{"compound": "RbAg2F5", "space_group": "Cmmm", "method": "r²SCAN", "formation energy per atom [eV/atom]": -1.77}
{"compound": "LiLaIrO₅", "space_group": "P1̄", "method": "r²SCAN", "formation energy per atom [eV/atom]": -1.93}